Relaxed structures from a DFT study of S on Si's site at the 90° Shockley partial in Si (Fd-3m)

They can include metastable forms and reference structures, such as a clean host or a free molecule. Learned potentials proposed many of the starting structures, and made any amorphous part.

The defect in the dipole's cell (SSi575, charge +1), relaxed in r2SCAN:
576
Lattice="18.8433 -18.9121 -0.0004 21.0148 18.9121 -0.0003 0 0 15.3992" pbc="T T T"
Si 16.437 -13.003 0.038
Si 23.078 -12.991 0.043
Si 18.655 -12.211 0.034
Si 25.252 -12.157 0.037
Si 11.925 -9.859 0.026
Si 7.479 -6.658 0.046
Si 9.709 -5.789 0.043
Si 30.706 5.782 0.043
Si 32.935 6.65 0.042
Si 26.257 9.06 0.001
Si 28.497 9.855 0.028
Si 15.156 12.195 0.006
Si 21.756 12.213 0.032
Si 17.335 13.011 0.027
Si 23.972 12.999 0.043
Si 21 -16.153 0.094
Si 16.521 -15.365 0.073
Si 9.7 -3.373 0.065
Si 31.764 -2.855 0.132
Si 5.07 -2.749 0.103
Si 37.855 -0.399 0.132
Si 35.316 2.734 0.079
Si 8.647 2.898 0.128
Si 30.689 3.359 0.066
Si 4.336 3.567 0.098
Si 17.231 15.364 0.074
Si 23.872 15.36 0.083
Si 19.409 16.166 0.08
Si 2.473 0.401 0.178
Si 35.543 0.367 0.15
Si 4.734 -0.393 0.253
Si 9.094 0.62 0.529
Si 31.244 -0.602 0.615
Si 11.364 0.628 1.423
Si 29.008 -0.626 1.535
Si 15.748 -0.396 1.694
Si 26.415 -3.6 1.829
Si 13.153 -3.475 1.823
Si 19.904 -3.54 1.835
Si 28.621 -2.914 1.817
Si 15.453 -2.742 1.821
Si 22.139 -2.735 1.83
Si 22.394 -0.382 1.787
Si 18.012 0.393 1.76
Si 24.64 0.416 1.756
Si 18.287 2.744 1.818
Si 24.958 2.761 1.846
Si 11.776 2.911 1.783
Si 20.523 3.548 1.834
Si 13.991 3.598 1.802
Si 14.052 5.937 1.842
Si 15.291 -9.841 1.925
Si 21.94 -9.848 1.918
Si 28.519 -9.795 1.869
Si 17.523 -9.057 1.915
Si 24.136 -9.043 1.911
Si 30.74 -6.788 1.868
Si 17.56 -6.692 1.876
Si 24.157 -6.7 1.875
Si 13.087 -5.856 1.877
Si 19.792 -5.901 1.871
Si 26.361 -5.933 1.856
Si 27.25 3.509 1.865
Si 20.633 5.909 1.869
Si 27.328 5.881 1.899
Si 16.257 6.709 1.859
Si 22.865 6.701 1.881
Si 9.685 6.801 1.861
Si 16.278 9.056 1.891
Si 22.901 9.064 1.916
Si 11.905 9.809 1.868
Si 25.132 9.849 1.93
Si 18.477 9.855 1.909
Si 18.439 12.212 1.945
Si 17.673 -16.148 2.002
Si 19.877 -15.356 2.006
Si 13.084 -13.019 1.972
Si 19.774 -12.998 1.964
Si 15.311 -12.212 1.959
Si 21.974 -12.204 1.96
Si 10.814 -9.029 1.953
Si 10.829 -6.623 1.957
Si 32.918 -5.976 1.951
Si 6.324 -5.888 1.977
Si 32.864 -3.646 2.017
Si 6.251 -3.515 2.013
Si 34.991 -2.755 2.019
Si 8.472 -2.649 2.025
Si 31.945 2.665 2.022
Si 5.437 2.769 2.032
Si 34.168 3.522 2.001
Si 7.567 3.662 2.039
Si 7.505 5.994 1.968
Si 29.591 6.629 1.957
Si 29.609 9.033 1.956
Si 25.111 12.22 1.962
Si 20.638 13.005 1.958
Si 20.531 15.364 1.997
Si 22.73 16.153 2.01
Si 1.378 -0.401 2.079
Si 38.965 0.4 2.053
Si 34.602 -0.411 2.172
Si 5.81 0.422 2.197
Si 8.089 -0.312 2.386
Si 32.335 0.339 2.397
Si 12.378 -0.304 3.42
Si 28.027 0.318 3.504
Si 25.74 -0.393 3.641
Si 14.674 0.406 3.596
Si 25.42 -2.738 3.745
Si 12.03 -2.647 3.74
Si 19.08 -0.398 3.701
Si 21.33 0.411 3.716
Si 14.998 2.751 3.721
Si 17.22 3.539 3.745
Si 10.771 3.758 3.734
Si 18.636 -9.841 3.846
Si 25.223 -9.825 3.841
Si 14.168 -9.049 3.846
Si 20.85 -9.049 3.839
Si 27.42 -9.05 3.796
Si 14.2 -6.667 3.807
Si 20.884 -6.689 3.802
Si 27.423 -6.731 3.783
Si 29.643 -6.054 3.781
Si 16.454 -5.902 3.797
Si 23.097 -5.886 3.795
Si 29.646 -3.751 3.753
Si 16.556 -3.539 3.754
Si 23.201 -3.529 3.762
Si 18.817 -2.751 3.757
Si 28.388 2.664 3.766
Si 21.604 2.763 3.763
Si 23.862 3.556 3.773
Si 17.324 5.897 3.781
Si 23.968 5.918 3.808
Si 10.777 6.063 3.775
Si 12.998 6.739 3.773
Si 19.54 6.696 3.796
Si 26.22 6.69 3.825
Si 13.002 9.059 3.794
Si 19.574 9.056 3.829
Si 15.201 9.831 3.826
Si 21.788 9.85 3.843
Si 21 -16.152 3.938
Si 16.552 -15.348 3.926
Si 16.451 -12.988 3.889
Si 23.077 -12.992 3.892
Si 18.667 -12.202 3.885
Si 25.252 -12.159 3.887
Si 11.929 -9.848 3.878
Si 7.478 -6.655 3.899
Si 9.709 -5.788 3.894
Si 9.699 -3.372 3.916
Si 31.775 -2.882 3.946
Si 5.073 -2.748 3.947
Si 35.354 2.76 3.935
Si 30.72 3.39 3.912
Si 4.336 3.566 3.945
Si 30.714 5.802 3.893
Si 32.946 6.665 3.893
Si 26.254 9.067 3.856
Si 28.496 9.858 3.882
Si 15.175 12.164 3.865
Si 21.758 12.211 3.876
Si 17.348 12.999 3.879
Si 23.973 12.999 3.89
Si 17.252 15.353 3.927
Si 23.876 15.36 3.926
Si 19.428 16.162 3.934
Si 37.949 -0.393 4.011
Si 2.478 0.402 4.005
Si 8.645 2.897 3.978
Si 4.736 -0.393 4.089
Si 35.694 0.405 4.059
Si 31.323 -0.606 4.352
Si 9.088 0.618 4.381
Si 29.077 -0.608 5.337
Si 11.359 0.627 5.274
Si 15.749 -0.395 5.55
Si 22.422 -0.382 5.632
Si 18.013 0.395 5.622
Si 24.684 0.409 5.591
Si 11.774 2.91 5.634
Si 28.518 -9.797 5.719
Si 30.74 -6.788 5.714
Si 17.562 -6.689 5.728
Si 24.167 -6.69 5.725
Si 13.088 -5.854 5.728
Si 19.794 -5.899 5.723
Si 26.373 -5.919 5.703
Si 26.438 -3.58 5.673
Si 13.153 -3.473 5.675
Si 19.905 -3.538 5.688
Si 28.654 -2.894 5.655
Si 15.455 -2.741 5.674
Si 22.14 -2.732 5.684
Si 18.285 2.747 5.672
Si 24.974 2.756 5.689
Si 27.274 3.491 5.697
Si 13.989 3.597 5.654
Si 20.52 3.55 5.69
Si 14.051 5.937 5.696
Si 20.63 5.911 5.722
Si 27.337 5.87 5.741
Si 16.26 6.699 5.711
Si 22.862 6.703 5.735
Si 9.683 6.799 5.712
Si 16.286 9.042 5.745
Si 11.904 9.809 5.717
Si 13.092 -13.012 5.821
Si 19.785 -12.989 5.816
Si 15.319 -12.207 5.81
Si 21.984 -12.196 5.812
Si 15.295 -9.836 5.776
Si 21.947 -9.841 5.769
Si 17.526 -9.053 5.767
Si 10.816 -9.025 5.805
Si 24.143 -9.035 5.761
Si 10.83 -6.62 5.808
Si 32.923 -5.99 5.792
Si 6.32 -5.884 5.828
Si 32.872 -3.66 5.838
Si 34.184 3.529 5.849
Si 7.503 5.992 5.819
Si 29.597 6.629 5.81
Si 29.611 9.035 5.809
Si 22.898 9.068 5.769
Si 18.483 9.846 5.759
Si 25.129 9.854 5.783
Si 18.453 12.2 5.792
Si 25.107 12.224 5.815
Si 20.65 12.998 5.807
Si 20.553 15.355 5.844
Si 17.699 -16.137 5.855
Si 19.896 -15.346 5.859
Si 6.246 -3.511 5.865
Si 35 -2.762 5.857
Si 8.468 -2.648 5.876
Si 1.437 -0.398 5.932
Si 39.061 0.419 5.906
Si 31.962 2.665 5.86
Si 5.431 2.768 5.883
Si 7.563 3.66 5.889
Si 22.747 16.152 5.859
Si 34.645 -0.413 6.007
Si 5.794 0.42 6.049
Si 8.078 -0.311 6.238
Si 32.368 0.329 6.167
Si 12.374 -0.305 7.269
Si 28.083 0.318 7.35
Si 14.668 0.405 7.446
Si 25.784 -0.389 7.487
Si 27.422 -9.045 7.646
Si 27.427 -6.724 7.632
Si 29.646 -6.049 7.628
Si 16.456 -5.901 7.648
Si 23.106 -5.88 7.646
Si 29.657 -3.746 7.6
Si 16.56 -3.537 7.606
Si 23.216 -3.522 7.611
Si 18.823 -2.749 7.61
Si 25.439 -2.73 7.592
Si 12.027 -2.647 7.59
Si 19.103 -0.397 7.553
Si 21.367 0.407 7.572
Si 14.996 2.75 7.572
Si 28.404 2.664 7.611
Si 21.614 2.761 7.611
Si 17.218 3.54 7.598
Si 23.874 3.547 7.619
Si 10.77 3.76 7.584
Si 17.323 5.898 7.637
Si 10.776 6.065 7.626
Si 12.995 6.746 7.625
Si 19.538 6.699 7.65
Si 12.999 9.069 7.648
Si 16.46 -12.982 7.739
Si 23.079 -12.99 7.745
Si 18.674 -12.197 7.736
Si 25.253 -12.156 7.738
Si 11.931 -9.848 7.729
Si 18.641 -9.836 7.697
Si 25.225 -9.821 7.692
Si 14.17 -9.048 7.697
Si 20.856 -9.044 7.69
Si 7.476 -6.652 7.748
Si 14.201 -6.666 7.658
Si 20.891 -6.684 7.652
Si 9.707 -5.787 7.745
Si 30.724 5.793 7.744
Si 23.973 5.912 7.655
Si 26.225 6.68 7.669
Si 32.951 6.665 7.743
Si 19.573 9.058 7.685
Si 26.256 9.061 7.703
Si 15.204 9.826 7.674
Si 21.788 9.852 7.698
Si 28.494 9.862 7.729
Si 15.184 12.157 7.705
Si 21.757 12.213 7.734
Si 17.36 12.987 7.721
Si 23.972 13.001 7.745
Si 21.001 -16.151 7.797
Si 16.567 -15.34 7.777
Si 9.697 -3.371 7.766
Si 31.796 -2.903 7.764
Si 5.07 -2.747 7.805
Si 38.018 -0.39 7.829
Si 35.799 0.425 7.845
Si 35.374 2.768 7.778
Si 8.643 2.898 7.828
Si 30.739 3.371 7.761
Si 4.337 3.568 7.8
Si 17.279 15.336 7.752
Si 23.873 15.362 7.786
Si 19.448 16.158 7.771
Si 2.474 0.403 7.885
Si 4.733 -0.391 7.957
Si 31.345 -0.626 8.092
Si 9.085 0.62 8.23
Si 11.356 0.627 9.123
Si 29.141 -0.577 9.212
Si 15.748 -0.396 9.394
Si 26.458 -3.562 9.524
Si 13.152 -3.474 9.524
Si 19.918 -3.536 9.539
Si 28.676 -2.859 9.498
Si 15.452 -2.742 9.522
Si 22.159 -2.73 9.538
Si 22.469 -0.383 9.492
Si 18.011 0.394 9.462
Si 24.757 0.399 9.466
Si 18.288 2.745 9.52
Si 24.985 2.752 9.538
Si 11.773 2.91 9.483
Si 20.524 3.55 9.536
Si 27.278 3.485 9.543
Si 13.988 3.597 9.503
Si 14.051 5.936 9.544
Si 15.295 -9.839 9.626
Si 21.949 -9.838 9.621
Si 28.521 -9.788 9.57
Si 17.527 -9.054 9.617
Si 24.147 -9.028 9.612
Si 30.737 -6.76 9.572
Si 17.565 -6.689 9.578
Si 24.176 -6.681 9.575
Si 32.936 -6.002 9.634
Si 13.087 -5.855 9.578
Si 19.8 -5.897 9.574
Si 26.383 -5.904 9.553
Si 32.922 -3.676 9.642
Si 20.633 5.91 9.571
Si 27.34 5.865 9.588
Si 29.595 6.635 9.649
Si 16.257 6.706 9.565
Si 22.865 6.701 9.582
Si 9.685 6.806 9.563
Si 16.281 9.052 9.603
Si 22.901 9.065 9.618
Si 11.903 9.829 9.573
Si 25.132 9.849 9.631
Si 18.479 9.852 9.614
Si 17.684 -16.144 9.717
Si 19.886 -15.351 9.715
Si 13.093 -13.021 9.67
Si 19.781 -12.992 9.67
Si 15.319 -12.212 9.66
Si 21.981 -12.196 9.664
Si 10.815 -9.026 9.655
Si 10.829 -6.621 9.658
Si 6.321 -5.885 9.679
Si 6.247 -3.513 9.717
Si 35.05 -2.782 9.683
Si 8.468 -2.648 9.727
Si 32.608 0.289 9.745
Si 31.983 2.628 9.711
Si 5.436 2.771 9.736
Si 34.193 3.516 9.702
Si 7.566 3.664 9.741
Si 7.506 5.997 9.67
Si 29.61 9.038 9.653
Si 18.444 12.207 9.653
Si 25.109 12.221 9.665
Si 20.642 13.004 9.663
Si 20.535 15.362 9.706
Si 22.734 16.155 9.719
Si 1.398 -0.398 9.808
Si 34.821 -0.425 9.776
Si 38.997 0.406 9.801
Si 5.802 0.423 9.906
Si 8.083 -0.311 10.091
Si 12.375 -0.305 11.118
Si 28.238 0.305 11.3
Si 14.669 0.405 11.293
Si 12.027 -2.647 11.44
Si 19.093 -0.399 11.391
Si 25.881 -0.392 11.376
Si 21.351 0.408 11.4
Si 14.997 2.75 11.42
Si 17.219 3.539 11.446
Si 10.771 3.76 11.434
Si 18.636 -9.844 11.548
Si 25.235 -9.808 11.541
Si 14.167 -9.052 11.546
Si 20.853 -9.046 11.54
Si 27.433 -9.022 11.497
Si 14.2 -6.67 11.507
Si 20.894 -6.685 11.503
Si 27.443 -6.695 11.484
Si 29.659 -5.982 11.488
Si 16.453 -5.904 11.496
Si 23.112 -5.876 11.497
Si 29.667 -3.653 11.467
Si 16.557 -3.539 11.452
Si 23.235 -3.518 11.465
Si 18.819 -2.751 11.454
Si 25.468 -2.724 11.456
S 31.684 -0.692 11.474
Si 28.401 2.667 11.461
Si 21.615 2.761 11.457
Si 23.876 3.548 11.465
Si 17.324 5.898 11.485
Si 23.974 5.912 11.503
Si 10.777 6.065 11.475
Si 12.996 6.744 11.472
Si 19.539 6.699 11.498
Si 26.227 6.677 11.517
Si 12.999 9.065 11.493
Si 19.573 9.059 11.535
Si 15.196 9.843 11.532
Si 21.788 9.851 11.546
Si 21.003 -16.149 11.647
Si 16.535 -15.362 11.634
Si 16.443 -13 11.594
Si 23.083 -12.985 11.595
Si 18.661 -12.207 11.588
Si 25.258 -12.146 11.588
Si 11.93 -9.853 11.577
Si 7.478 -6.656 11.598
Si 9.708 -5.788 11.594
Si 9.698 -3.372 11.616
Si 31.852 -2.908 11.551
Si 35.336 2.73 11.647
Si 30.712 3.382 11.587
Si 4.339 3.572 11.65
Si 30.721 5.797 11.572
Si 32.947 6.658 11.589
Si 26.257 9.058 11.552
Si 28.496 9.857 11.58
Si 15.166 12.18 11.577
Si 21.756 12.213 11.583
Si 17.343 13.001 11.584
Si 23.972 12.999 11.594
Si 17.243 15.352 11.638
Si 23.871 15.36 11.636
Si 19.419 16.163 11.64
Si 5.069 -2.747 11.654
Si 37.903 -0.397 11.735
Si 2.475 0.404 11.736
Si 8.646 2.898 11.678
Si 4.734 -0.392 11.806
Si 35.612 0.368 11.817
Si 9.089 0.62 12.081
Si 11.36 0.628 12.973
Si 15.749 -0.396 13.242
Si 29.233 -0.453 13.319
Si 22.43 -0.384 13.318
Si 18.012 0.394 13.308
Si 24.698 0.402 13.275
Si 11.775 2.911 13.332
Si 28.519 -9.791 13.417
Si 30.728 -6.773 13.412
Si 17.556 -6.7 13.426
Si 24.187 -6.67 13.426
Si 13.086 -5.856 13.427
Si 19.79 -5.905 13.42
Si 26.398 -5.883 13.409
Si 13.152 -3.475 13.372
Si 19.907 -3.542 13.382
Si 26.506 -3.534 13.387
Si 28.729 -2.778 13.405
Si 15.453 -2.742 13.37
Si 22.145 -2.734 13.377
Si 18.288 2.745 13.367
Si 24.978 2.75 13.386
Si 20.524 3.549 13.382
Si 27.276 3.485 13.399
Si 13.99 3.597 13.352
Si 14.052 5.937 13.392
Si 20.633 5.91 13.419
Si 27.338 5.864 13.439
Si 16.258 6.706 13.413
Si 22.865 6.701 13.43
Si 9.684 6.804 13.41
Si 11.901 9.82 13.413
Si 13.049 -13.072 13.521
Si 19.781 -12.992 13.517
Si 15.284 -12.243 13.509
Si 21.982 -12.193 13.512
Si 15.278 -9.862 13.475
Si 21.952 -9.835 13.469
Si 17.513 -9.069 13.466
Si 10.814 -9.029 13.503
Si 24.151 -9.02 13.461
Si 10.829 -6.624 13.506
Si 6.322 -5.886 13.528
Si 32.892 -5.936 13.486
Si 31.832 2.58 13.539
Si 34.102 3.444 13.548
Si 7.506 5.995 13.518
Si 29.599 6.618 13.5
Si 29.612 9.026 13.502
Si 16.28 9.052 13.451
Si 22.901 9.065 13.467
Si 25.132 9.849 13.479
Si 18.478 9.854 13.463
Si 18.441 12.21 13.503
Si 25.109 12.22 13.513
Si 20.64 13.003 13.512
Si 17.682 -16.146 13.563
Si 19.883 -15.35 13.562
Si 32.846 -3.584 13.564
Si 6.247 -3.514 13.565
Si 34.982 -2.725 13.559
Si 8.469 -2.649 13.576
Si 1.395 -0.401 13.65
Si 38.994 0.404 13.64
Si 5.436 2.769 13.584
Si 7.566 3.663 13.59
Si 20.532 15.36 13.556
Si 22.731 16.152 13.566
Si 34.317 -0.435 13.68
Si 31.704 0.193 13.816
Si 5.803 0.422 13.754
Si 8.085 -0.311 13.94
Si 12.378 -0.305 14.967
Si 27.939 0.338 15.126
Si 14.672 0.405 15.142
Si 19.089 -0.399 15.24
Si 25.69 -0.394 15.221
Si 21.346 0.408 15.248
Si 27.421 -9.046 15.346
Si 20.883 -6.692 15.349
Si 27.426 -6.726 15.334
Si 29.644 -6.052 15.337
Si 16.452 -5.905 15.345
Si 23.098 -5.888 15.343
Si 29.654 -3.75 15.323
Si 16.556 -3.54 15.301
Si 23.205 -3.532 15.307
Si 18.818 -2.752 15.303
Si 25.426 -2.743 15.294
Si 12.029 -2.647 15.289
Si 14.998 2.75 15.269
Si 28.352 2.668 15.348
Si 21.611 2.761 15.306
Si 17.22 3.538 15.294
Si 23.871 3.55 15.313
Si 10.773 3.761 15.282
Si 17.324 5.897 15.333
Si 10.778 6.066 15.323
Si 12.997 6.746 15.32
Si 19.539 6.698 15.346
Si 12.999 9.068 15.34
Si 18.631 -9.848 15.394
Si 25.224 -9.822 15.39
Si 14.163 -9.056 15.395
Si 20.847 -9.052 15.387
Si 14.198 -6.672 15.355
Si 23.973 5.913 15.352
Si 26.226 6.681 15.367
Si 19.573 9.058 15.383
Si 15.192 9.854 15.37
Si 21.788 9.851 15.395
